Formula	Symmetry	Functional	Density of states N(E) averaged over approximately E<sub>F</sub> ± 0.2 eV [states/eV per atom]
Ta<sub>2</sub>W<sub>3</sub>Mo<sub>4</sub>	P-3m1	PBEsol	0.425
YZnIn	Imm2	HSE06	0.393